{"compound": "(001) silicon with a SiO₂ overlayer", "system": "Si dangling bond (backed by three Si, a model of the Pb1 centre) with added O near the interface, 0.7 Å deep in Si, measured from interface 2", "method": "DFT-r2SCAN", "remark": "one site in one model; the site was built around H, so may be tight; a lower structure may be missing; not checked against measurements", "O binding energy at fixed charge state q = -1 (free-atom reference, positive = bound) [eV]": 5.66, "energy required to remove O as a free atom with E_F at the center of the Si bandgap [eV]": 5.35, "E_b vs. free O atom (E_F = E_C of Si, positive if bound) [eV]": 5.66}
{"compound": "a Si dangling bond (backed by one Ge, one O and one Si) with added O near the interface of HfO2/SiO2 on Si0.75Ge0.25(001) strained to Si", "system": "0.6 Å into the Si0.75Ge0.25 from interface 1, the upper (001) face of Si0.75Ge0.25 against SiO2", "method": "HISS", "remark": "one site in one model; the site was built around H, so may be tight; a lower structure may be missing; the passivant also bonds to other atoms; the defect moves or rebonds away from this site; not checked against measurements", "O binding energy at fixed charge state q = +1 (free-atom reference, positive = bound) [eV]": 6.11, "oxygen binding energy referenced to the free atom (Fermi energy at the Si₀.₇₅Ge₀.₂₅ valence-band maximum, positive if favourable) [eV]": 6.11}
{"compound": "regular C-C bond with added O near the interface of SiO2 on the polar faces of 4H-SiC (model 4)", "system": "depth 1.1 Å in the 4H-SiC, SiO₂ on Si-face (0001), interface 1", "method": "DFT-r2SCAN", "remark": "one site in one model; the passivant doesn't stay bonded at the defect; the defect moves or rebonds away from this site; includes a wider rearrangement of the stack; not checked against measurements", "energy released on capture of an isolated oxygen atom from vacuum (E_F − E_V = 0 in 4H-SiC) [eV]": 5.43}
{"compound": "a Ga dangling bond (backed by three N) with added O near the interface of SiO2 on the polar faces of GaN", "system": "0.6 Å into the GaN from interface 1, the Ga face, (0001), of GaN against SiO2", "method": "HISS", "remark": "one site in one model; the site was built around H, so may be tight; a lower structure may be missing; the passivant also bonds to other atoms; not checked against measurements", "O binding energy at fixed charge state q = 0 (free-atom reference, positive = bound) [eV]": 4.02, "O binding energy at fixed charge state q = -1 (free-atom reference, positive = bound) [eV]": 6.83, "energy cost of removing the bound O as a free atom with E_F at mid-gap of GaN [eV]": 3.29, "binding energy relative to an isolated O atom with the Fermi level at the conduction band minimum of GaN (positive = bound) [eV]": 6.70}
{"compound": "an N vacancy with added O near the interface of Si3N4 on Si(001)", "system": "0.1 Å into the Si from interface 1", "method": "DFT-HSE06", "remark": "one site in one model; not checked against measurements", "O binding energy at fixed charge state q = +1 (free-atom reference, positive = bound) [eV]": 8.25, "O binding energy at fixed charge state q = 0 (free-atom reference, positive = bound) [eV]": 8.04, "O binding energy at fixed charge state q = -1 (free-atom reference, positive = bound) [eV]": 7.64, "oxygen binding energy referenced to the free atom for a Fermi level at the silicon valence band edge (positive when bound) [eV]": 8.25, "energy required to remove O as a free atom with E_F at the center of the Si bandgap [eV]": 8.04, "E_b vs. free O atom (E_F = E_C of Si, positive if bound) [eV]": 7.72}
{"compound": "Se vacancy with added O near the interface of amorphous HfO2 on monolayer WSe2", "system": "located in the single layer of WSe₂, 1.6 Å off interface #1", "method": "HSE06+D3(BJ)", "remark": "one site in one model; not checked against measurements", "O binding energy at fixed charge state q = 0 (free-atom reference, positive = bound) [eV]": 7.22, "O binding energy at fixed charge state q = -2 (free-atom reference, positive = bound) [eV]": 5.97, "binding energy (positive if bound) relative to a free O atom (Fermi level at the VBM of monolayer WSe2) [eV]": 7.22, "binding energy (positive if bound) relative to a free O atom (Fermi level at mid-gap of monolayer WSe2) [eV]": 7.22, "binding energy (positive if bound) relative to a free O atom (Fermi level at the CBM of monolayer WSe2) [eV]": 6.50}